Calculated properties

formula	case	functional	remark	result
amorphous La2Hf2O7	reaction Hf-O + H2 → Hf-H + H-O of one molecule with one Hf-O bond, at one 1.98 Å bond picked for a low transition state, with the attacked Hf bonded to 6 O, and the leaving O to 1 Hf and 2 La at angles of 106° and 128° to the bond	PBE0-D3(BJ) on r2SCAN+rVV10 geometries	the same calculation in r2SCAN+rVV10 missed its lab check on reaction energies; a learned potential made the glass; other bonds change too; the search is unsure in glasses with a metal; the attacked bond doesn't fully break; the energy may include a settling of the glass	reaction energy ΔE referenced to the isolated molecule and the bare glass, negative if favorable 0.28 eV
(100)-oriented Si<sub>0.5</sub>Ge<sub>0.5</sub> with a 2×1 surface whose dimer atoms each carry one F	etch step H(g) → H (on the site's neighbour Ge), with the surface's Ge-Ge parted (the first reaction of H• near the Ge-Ge back bond of (*Ge)(*Si)(*SiF)GeF), near the site: one Ge that starts bonded to Si at 2.37, Ge at 2.43, Ge at 2.45 and Ge at 2.45 Å, 1.22 nm² cell	HSE06-D3(BJ)//r2SCAN+rVV10 with a ωB97M-V cluster correction	not checked against measurements; one random arrangement of the alloy	relative energy of the product (separated reactants = 0) -1.05 eV
reaction CH<sub>3</sub>CH<sub>2</sub>OH* → CH<sub>2</sub>CH<sub>2</sub>OH* + H* on Ru(0001) precovered with 2.9 TMM per nm²	1.02 nm² cell, tmm: trimethylenemethane	rev-vdW-DF2	not checked against measurements	reaction energy for separately adsorbed reactants and products 0.42 eV
the reaction SiHCH3* → CH3* + SiH* on Ni/Si-terminated NiSi(010) (axes b < a < c)	-	RPBE//rev-vdW-DF2	not checked against measurements	reaction energy for separately adsorbed reactants and products 0.05 eV
reaction HfHCp(NH)* → HfCp(NH)* + H* on Hf/N-terminated HfN(100)	-	RPBE//rev-vdW-DF2	this method puts whole depositions too far uphill	reaction energy for separately adsorbed reactants and products 0.67 eV
the reaction NHN* → N2* + H* on Ir(100)	-	r2SCAN+rVV10//rev-vdW-DF2	not checked against measurements	reaction energy for separately adsorbed reactants and products -0.46 eV
the reaction CH2C(C)CH* → CH2CC* + CH* on Al/Cu-terminated η2-CuAl(001) (axes b < c < a)	-	rev-vdW-DF2	not checked against measurements	reaction energy for separately adsorbed reactants and products -0.13 eV
MoBr<sub>2</sub>* → MoBr* + Br* on Mo(110) precovered with 6.2 Br/nm²	slab cell with a surface area of 1.12 nm²	r2SCAN+rVV10//rev-vdW-DF2	this method puts whole depositions too far uphill; an adsorbed state may be short-lived	reaction energy for separately adsorbed reactants and products -0.90 eV
reaction Al(dmap)Cl* → Al(dmap)* + Cl* on Al-terminated Ni2Al3(10-11)	dmap: 1-dimethylamino-2-propoxide	r2SCAN+rVV10//rev-vdW-DF2	this method puts whole depositions too far uphill	reaction energy for separately adsorbed reactants and products 0.05 eV
a-SrTiO<sub>3</sub>	reaction Sr-O + HCl → Sr-Cl + H-O of one molecule with one Sr-O bond, a single bond of length 2.66 Å selected for low TS energy, target Sr bound to 7 O, departing O bound to 1 Ti plus 3 Sr at 81°, 107° and 136° from the bond	PBE0-D3(BJ) on r2SCAN+rVV10 geometries	the same calculation in r2SCAN+rVV10 missed its lab check on reaction energies; a learned potential made the glass; other bonds change too; the search is unsure in glasses with a metal; the molecule falls apart with no barrier	reaction energy ΔE referenced to the isolated molecule and the bare glass, negative if favorable -2.04 eV
Me-amd loss from adsorbed Al(Me-amd)(CH<sub>3</sub>)<sub>2</sub> on Al-terminated NiAl(100), giving adsorbed Al(CH<sub>3</sub>)<sub>2</sub> and adsorbed Me-amd	Me-amd: N,N'-dimethylacetamidinate	r2SCAN+rVV10//rev-vdW-DF2	this method puts whole depositions too far uphill	reaction energy for separately adsorbed reactants and products 0.18 eV
α-cristobalite SiO<sub>2</sub>(101) surface with a single-silanol density of 4.9 nm⁻²	reaction O-H* + Ni(iPr-amd)2 → O-Ni(iPr-amd)* + HiPr-amd (first ligand exchange; iPr-amd = N,N'-diisopropylacetamidinato), in-plane supercell area 1.63 nm²	rev-vdW-DF2//r2SCAN+rVV10	not checked against measurements; the path was followed in a higher electronic state	pre-desorption reaction energy, from separated reactants to adsorbed products -1.36 eV; energy cost of desorbing the gaseous product from the surface 0.87 eV
Si(100)-(2×1), with one F on each dimer atom	etch step (*Ge)(*Si)(*SiF)SiF + F(g) → Si-F-Si, with the radical bridging the two atoms whose bond has parted (F• breaking the Si-Si dimer bond; Ge in place of one of the site's Si neighbours), 1.18 nm² cell	RPBE//r2SCAN+rVV10	not checked against measurements; the product isn't quite the equation's	reaction energy from the separated reactants to the product, at the best site found -3.57 eV
reaction Ru(Cp)* + H* → Ru* + CpH* on Al/Ru-terminated RuAl(110)	-	optB88-vdW//rev-vdW-DF2	this method puts whole depositions too far uphill	reaction energy for separately adsorbed reactants and products 1.22 eV
reaction cyclo[CCCHCHCH]* → CCHCHCHC* on Al-terminated D023-ZrAl3(110)	-	r2SCAN+rVV10//rev-vdW-DF2	not checked against measurements	reaction energy for separately adsorbed reactants and products 0.59 eV
reaction CHC(O)O* + O* → CC(O)O* + OH* on the Rh(100) surface	-	r2SCAN+rVV10//rev-vdW-DF2	not checked against measurements	reaction energy for separately adsorbed reactants and products 0.07 eV